Calculated properties

According to HSE06 hybrid DFT, an O vacancy holding one H (charge 0; as H on metal; the missing O was bonded to 1 In, 1 Ga and 2 Zn; nearest metals Zn at 2.0 Å, Zn at 2.0 Å, Ga at 2.5 Å, In at 2.6 Å and Ga at 3.3 Å) in amorphous InGaZnO4 (a-InGaZnO4) (remark: not checked against measurements; a learned potential made the glass) has an excess energy over the mean of the next higher and next lower charge states (positive means never the ground state) of 0.96 eV.